ZrO₂:(Ge,Ti) in the polar Pca2₁ phase, on 3.12% and 3.12% of cation sites respectively, stress-free, single Zr₃₀GeTiO₆₄ special quasirandom structure, collective polarization reversal through the nonpolar tetragonal intermediate; DFT-PBEsol (remark: not checked against measurements); polarization switching barrier: 27.4 meV per formula unit; energy of the polarization-reversed state with respect to the starting state, for a fixed dopant arrangement: 3.6 meV per formula unit; half of the polarisation reversal 2P_s along the c-axis: 49.5 μC/cm²
wurtzite-structure AlN with 33.3% of its cation sites occupied by Y, (0001) film, +1% biaxial strain, Al₃₂Y₁₆N₄₈ SQS cell, homogeneous polarization switching via the h-BN-like structure; HSE06 on r²SCAN+rVV10 geometries (remark: not checked against measurements); polarization switching barrier: 274.5 meV per formula unit
polar Pca2₁ Hf₀.₅Zr₀.₅O₂ with anion-site N at 3.12% and charge-compensating O vacancies at 1.56% of the O sites, (111) thin film, in-plane biaxial strain 0%, one Hf₁₆Zr₁₆O₆₁N₂ quasirandom supercell, homogeneous ferroelectric switching along the polar/spacer layer-exchange path; DFT (LDA) (remark: not checked against measurements); polarization switching barrier: 62.2 meV per formula unit; energy of the polarization-reversed state with respect to the starting state, for a fixed dopant arrangement: 37.3 meV per formula unit; half of the polarisation reversal 2P_s along the c-axis: 53.8 μC/cm²
wurtzite GaN with Mg on 18.8% of the cation sites and compensating vacancies on 6.25% of the N sites, stress-free, one quasi-random Ga39Mg9N45 cell, uniform polarization reversal through the layered hexagonal structure; DFT (LDA) (remark: not checked against measurements; a structure has almost no gap, so the k-mesh may be too coarse); polarization switching barrier: 311.3 meV per formula unit; energy of the polarization-reversed state with respect to the starting state, for a fixed dopant arrangement: 4.3 meV per formula unit